Simulation summary

compound, space group, system, theory, remark, atomic RMSD from ideal lattice sites [Å], "largest principal strain against the perfect crystal at equal volume (in any cell, uncertain by up to 2 points) [%]"
tantalum heminitride, P-3m1, "O randomly substituted for N, concentration 18% on the nitrogen sublattice, 6.1 per 100 sites overall", DFT (PBEsol), "a cell changed shape, which a film might not allow", 0.20, 12.7